Computed values

Si3Ge (P-4m2) with Bi on 12.5% of the Ge sites (1.5×10²¹ cm⁻³), ordered alloy, periodic array of neutral dopants, at the undoped r2SCAN lattice, no spin-orbit coupling | TASK on r²SCAN geometries (remark: not checked against measurements) | number of conduction electrons per impurity atom 1
3C polytype of SiC (F-43m) with antimony substituting for 3.7% of the silicon at a dopant density of 1.8×10²¹ cm⁻³, periodic charge-neutral doping, pristine r2SCAN lattice constants, SOC not included | r2SCAN meta-GGA (remark: not checked against measurements) | number of conduction electrons per impurity atom 1
Ge (Fd-3m) with As on 0.781% of the Ge sites (3.4×10²⁰ cm⁻³), periodic array of neutral dopants, at the undoped r2SCAN lattice, no spin-orbit coupling, conduction band edge taken at L | LAK on r²SCAN geometries (remark: not checked against measurements) | number of conduction electrons per impurity atom 1
Ge (Fd-3m) with Sb on 1.56% of the Ge sites (6.8×10²⁰ cm⁻³), periodic array of neutral dopants, at the undoped r2SCAN lattice, no spin-orbit coupling, conduction band edge taken at L | TASK on r²SCAN geometries (remark: not checked against measurements) | number of conduction electrons per impurity atom 1
InGaZnO4 (space group R3m) doped with 1.4×10²¹ cm⁻³ Al on 11.1% of the Zn sites, crystal with separate Ga and Zn layers, neutral dopants in a periodic supercell, undoped r2SCAN lattice parameters, without SOC | HSE06 on r²SCAN geometries (remark: not checked against measurements) | number of conduction electrons per impurity atom 1 | computed Eg (undoped host) 2.995 eV
InGaZnO4 (R3m) doped with tantalum to 7.7×10²⁰ atoms/cm³ (6.25% of the gallium sites), crystal with separate Ga and Zn layers, neutral dopants in a periodic supercell, undoped r2SCAN lattice parameters, without SOC | r2SCAN meta-GGA (remark: not checked against measurements) | number of conduction electrons per impurity atom 2
InGaZnO4 (R3m) doped with hafnium to 7.7×10²⁰ atoms/cm³ (6.25% of the indium sites), crystal with Ga and Zn in separate layers, periodic array of neutral dopants, at the undoped r2SCAN lattice, site symmetry 3m, no spin-orbit coupling | TASK on r²SCAN geometries (remark: not checked against measurements; another form is close in energy, and other methods may prefer it) | number of conduction electrons per impurity atom 1
tetragonal SnO2 (P42/mnm) with 2.08% of the O atoms replaced by F (1.1×10²¹ cm⁻³), periodic charge-neutral doping, pristine r2SCAN lattice constants, SOC not included | r2SCAN meta-GGA (remark: not checked against measurements) | number of conduction electrons per impurity atom 1